Computed values

WMo(1 0 0) surface (No. 65) (9.4 Å thick film) was studied in revPBE, where its near-Fermi-level density of states (DOS, window half-width ≈ 0.2 eV) equals 0.988 states/eV per atom.
Within SCAN, Al3PAs2 (P3m1) is found to have a theoretical direct band gap of 2.522 eV.
Be_Al in Ga2AlSb3 (No. 156) (1 out of 4) was studied in PBE, where its unit-cell parameter a equals 4.355 Å, its unit cell dimension c equals 10.70 Å, its average distance from the impurity site to the 4 nearest atoms equals 2.489 Å and its ΔV/V (per-atom volumes) equals -2.692 %.
Pt5Au3 (No. 139) was studied in PBE, where its unit-cell parameter a equals 5.676 Å and its unit cell dimension c equals 8.153 Å.
Mg3Zn2O5 (No. 139) was studied in rigid-ion Morse (force field), where its volume per atom equals 9.3 Å^3/atom.
ζ-Nb4C3(11-20) surface (6.2 Å thick film) was studied in PBEsol, where its electron work function equals 3.72 eV.
The (010) surface of WMoC (Pna21) (9.1 Å film) was studied in PBE, where its electron work function equals 4.26 eV.
Within LAK, SnAl2GeO6 (R3) is found to have a hole effective mass mh* harmonically averaged over directions of 1.676 m_0.